Computed values

## BeSb2 [C2/c], Pb substitutional on Sb (Pb(Sb)) (site 4 of 5), doped with 6.25% lead
hybrid DFT (HSE06) results
calculated energy gap between occupied and unoccupied states: 0.000 eV

## AlGaIn2Sb4 [Pm], neutral Sb vacancy (V(Sb)) (site 7 of 8), periodic cell with 32 atoms
hybrid DFT (HSE06) results
calculated energy gap between occupied and unoccupied states: 0.000 eV

## BiSb3Y4 [Pm-3m], As substitutional on Bi (As(Bi)), 1/4 substitution
HSEsol results
calculated energy gap between occupied and unoccupied states: 0.000 eV

## F2MnO8P2V [P-1], neutral F vacancy (Vac(F)), periodic cell with 28 atoms
HISS results
calculated energy gap between occupied and unoccupied states: 2.197 eV
M_tot per cell: 9 μ_B
maximum local spin moment: 3.510 μ_B

## AsIn4NP2 [Pm], Sn substitutional on As (Sn(As)), 1/4 substitution
DFT (r2SCAN) results
calculated energy gap between occupied and unoccupied states: 0.000 eV

## Al3AsNP [P1], C substitutional on P (C(P)) (site 2 of 2), 1/8 substitution
hybrid DFT (HSE06) results
remark: doubtful: the cell isn't fully relaxed
calculated energy gap between occupied and unoccupied states: 0.000 eV

## CuO6PtSr3 [C2/c]
HISS results
remark: not the ground state
calculated energy gap between occupied and unoccupied states: 4.019 eV
maximum local spin moment: 0.747 μ_B

## Al3As2Ga3Sb4 [Pm], neutral antisite Ga on the Sb sublattice (Ga(Sb)) (site 3 of 4), periodic cell with 24 atoms
DFT (PBEsol) results
calculated energy gap between occupied and unoccupied states: 0.000 eV